Ga(OH)F2 (space group C2/c) by r2SCAN+rVV10 → volume 9.0 Å³ per atom
Cs2ThO3 (space group Immm) by r2SCAN+rVV10 → volume 22.4 Å³ per atom